Simulation summary

Compound	Symmetry	Functional	Result
Ti₂TaGe₂	P4/mbm, #127	r²SCAN	elastic shear modulus 98 GPa; Young's modulus 244 GPa
Zr₂PbC MAX phase(101̄0) surface	-	r²SCAN	γ_surf 1.48 J m⁻²
Bi₄O₄Se₃	Cm, #8	r²SCAN+rVV10	calculated energy gap 0.89 eV
ordered HgSe₀.₇₅S₀.₂₅	P4̄m2, #115	r²SCAN	formation energy per atom -0.24 eV atom⁻¹